DFT results

Within HSE06 hybrid DFT, a scandium–scandium defect pair ($\mathrm{Sc_{Zr}}$–$\mathrm{Sc_{Zr}}$) in monoclinic ZrO$_{2}$ (charge -1, spin 1/2, about C1 symmetry, nucleus: Sc with 7 O at 2.06 to 2.27 Å, part of the defect, 2.15 Å from the atom with the most spin) (remark: transition-metal guests' couplings missed their lab check; this charge is never the stable one) is found to have an isotropic ⁴⁵Sc hyperfine coupling constant A$_{iso}$ of -14.0 MHz and a ⁴⁵Sc dipolar hyperfine coupling constant T (A$_{∥}$ = a$_{iso}$ + 2T) of 0.36 MHz.